DFT results

With transition-state theory on HSE06-D3(BJ)//r2SCAN+rVV10, we obtain for the reaction [C6H6N]* + MoCl5 → Cl* + [C6H6N]MoCl4 at a full inhibitor layer of aniline (bound by aniline + OH* → C6H6N* + H2O; 2.3 per nm²), less one molecule per cell, on hydroxylated m-ZrO₂(1̄11), bridging OH coverage 4.5 nm⁻² (at a gas pressure of 10 Pa, in a 1.33 nm² simulation cell) (remark: not checked against measurements; in the adsorbed product the ligand only bridges to the surface; no saddle was found; other bonds change too; the products lie above the transition state; with estimated vibrations) a log10 of the net rate per site in s⁻¹ at 250 °C, ignoring competing reactions of -6.8, a log10 of the net rate per site in s⁻¹ at 400 °C, ignoring competing reactions of -1.1 and a log10 of the net rate per site in s⁻¹ at 550 °C, ignoring competing reactions of 2.5.

With DFT-r2SCAN, we obtain for Ta at the coincidence boundary between Mo (110) and Ru (0001) (Mo site, d = 1.2 Å from interface, 1.05 nm²/solute atom, surface cells 15:16, twist θ = 24.7°, ε(Ru) = 3% and 0.9%) (remark: not checked against measurements; an idealized interface, with no sites tried inside the Ru) an E_seg vs. substitutional solute in bulk Mo (E_seg < 0: segregation favored) of -0.06 eV.

With rev-vdW-DF2 on r2SCAN+rVV10 geometries, we obtain for one antimony atom on a free-standing, defect-free graphene sheet (remark: not checked against measurements; assumes that the spin changes freely) a penetration barrier through the sheet from the landing site of 11.15 eV.

With HSE06 on r2SCAN geometries, we obtain for an O atom (bonded to 1 In and 2 Ga; 2.83 Å from the defect) at an O vacancy holding two H (charge 0; as two H on metals; the missing O was bonded to 2 In and 1 Ga; nearest metals In at 2.0 Å, Ga at 2.0 Å, In at 2.9 Å, Ga at 3.6 Å and Ga at 3.9 Å) in amorphous form of InGaZnO₄ (remark: such values missed their lab check; a learned potential made the glass; includes a lasting rearrangement of the glass) a C_Q (e²qQ/h) of ¹⁷O of 6.56 MHz.